Computed values

Task: estimate the HSE06 ΔSCF on r2SCAN geometries result for an In atom (with a share of the trapped electrons; neighbours O at 2.16, 2.26 and 2.43 Å; nearest metal Zn at 2.92 Å; 3.52 Å from the defect) at interstitial H (charge -1; as a hydroxyl; nearest metals Ga at 2.4 Å, In at 2.7 Å, Ga at 2.7 Å, In at 2.9 Å and Ga at 3.2 Å) in a-InGaZnO<sub>4</sub> model prepared by cooling at 3 K/ps (remark: not checked against measurements; a learned potential made the glass; it may ionize in a larger cell; metals trap two of the electrons, and in HSE06 such forms are almost never as stable as charge +1; without the cell's charged background, about 0.2 eV higher per unit of positive charge).
Answer: In 3d core-level binding energy shift relative to the In average in the defect-free film -0.56 eV